compound; case; theory; remark; result
N2 on amorphous SiO2 with 4.1 OH/nm²; adsorbed without dissociation, 0.69/nm²; HSE06-D3//r²SCAN+rVV10; "the same calculation in r2SCAN+rVV10 missed its lab check; one small patch, and a learned potential made the glass; the surface is metastable, as it has a lower form"; binding energy to the surface (negative if bound) -0.26 eV
gaseous As2⁻; doublet, anion of: diarsenic; ωB97X-D3(BJ); -; As–As separation 2.155 Å
molybdenum-doped P6₃mc ZnO with 2.08% substitution on the zinc sublattice (8.8×10²⁰ dopant atoms/cm³); neutral dopants on a regular lattice, r2SCAN cell of the dopant-free crystal, SOC off; r²SCAN; the same calculation in HSE06 missed its lab check; "shift of the absorption onset to higher energy on filling the rigid bands of the undoped host with as many electrons 1.648 eV; Drude effective mass of the dopant-free host with as many conduction electrons, modelled with rigid bands 0.523 m_0; bare plasma frequency ω_p of the pristine host under rigid-band n-type doping to the same carrier density 2.16 eV"
reaction Ru(PhEt)(chd)* → Ru(chd)* + PhEt* on Ru(0001) precovered with 5.0 H per nm²; 1.59 nm² cell, PhEt: ethylbenzene, chd: 1,3-cyclohexadiene; harmonic transition-state theory on RPBE//rev-vdW-DF2; "the search may have missed a lower arrangement of the layer; the path may rise further; any barrier to entering the layer is left out; only an estimate, as no saddle converged; may be too fast, as any rise to the separated fragments isn't counted"; log₁₀ of the reaction probability per gas-surface collision at 300 °C, without blocking by the layer -20.9
gaseous CuCl(CO); name: carbonylchlorocopper; r²SCAN-D4//ωB97X-D3(BJ); not checked against measurements; "IP_vert 10.10 eV; IE_ad 10.06 eV; vertical electron affinity EA_v 0.53 eV; EA_adiab 0.77 eV; anion VDE 1.20 eV"
non-crystalline Ga-Zn oxide of metal composition Ga:Zn = 1:1; "O atom (bonded to 4 Zn; 3.01 Å from the defect) at an O vacancy (charge 0; the missing O was bonded to 2 Ga and 1 Zn; nearest metals Zn at 1.6 Å, Ga at 1.6 Å, Ga at 2.7 Å, Zn at 3.7 Å and Ga at 3.7 Å)"; r²SCAN; "such values missed their lab check; a learned potential made the glass"; "nuclear quadrupole coupling constant C_Q of ¹⁷O 1.56 MHz; η (EFG) 0.32"
HBr-adsorbed AlN(10-10) (surface density 3.2 HBr nm⁻², no preadsorbed species); removal of one surface atom as NH3(g), 0.93 nm² slab cell; rev-vdW-DF2//r²SCAN+rVV10; "not checked against measurements; an upper bound"; E_removal (easiest site found, any ligands from the surface) 5.59 eV
(0001)-oriented α-Al2O3 with its surface hydroxylated to 15.3 bridging OH per nm²; "Mo atom (in F4Mo; bonded to 4 F, and to 3 O of the surface) of the adsorbed product of the step O-H* + O-MoF5* → (O)2MoF4* + HF (earlier: MoF6 binds at O-H and loses F as HF), θ = 0.73 nm⁻²"; r²SCAN+rVV10; the product may have lower forms; "min. Mo-F bond distance 1.87 Å; longest Mo–F bond length 1.94 Å; closest Mo–O contact distance to the surface 1.85 Å; longest Mo–O bond length to the surface 2.32 Å; height above the topmost non-hydrogen atom of the adsorbate-free surface 1.2 Å"
non-crystalline In-Zn oxide of metal composition In:Zn = 2:1; "O atom (bonded to 2 In and 1 Zn; 3.27 Å from the defect) at an O vacancy (charge +2; the missing O was bonded to 3 In; nearest metals In at 2.1 Å, In at 2.6 Å, In at 3.4 Å, In at 3.5 Å and In at 3.5 Å)"; r²SCAN; "such values missed their lab check; a learned potential made the glass"; "nuclear quadrupole coupling constant C_Q of ¹⁷O 5.02 MHz; η (EFG) 0.56"
gas-phase dissociative ionization e⁻ + Y(iPr-fmd)2 → Y(iPr-fmd)⁺ + iPr-fmd + 2 e⁻; iPr-fmd: N,N'-diisopropylformamidinato; r²SCAN-D4//ωB97X-D3(BJ); not checked against measurements; thermodynamic threshold energy at 0 K 9.41 eV
the reaction Ru(acac)2* + H* → Ru(acac)* + Hacac* on Al-terminated RuAl(100); Hacac: acetylacetone (enol), acac: acetylacetonate; optB88-vdW//rev-vdW-DF2; "the same calculation in rev-vdW-DF2 missed its lab check; only an estimate, as no saddle converged"; activation energy relative to the separately adsorbed reactants 2.47 eV
Si3N4(0001) (β phase, OH coverage: 6.0 nm⁻², NH coverage: 6.0 nm⁻²); recoil ejection of Si(OH) from the surface, outward momentum normal to the surface imparted to the entire Si(OH) moiety, attached via 3 Si–N bonds with its Si lying 1.31 Å beneath the topmost atom, 1.50 nm² simulation cell, 0 K; r²SCAN+rVV10 on r²SCAN geometries; not checked against measurements; frozen-geometry removal energy E_rem of neutral Si(OH) 13.43 eV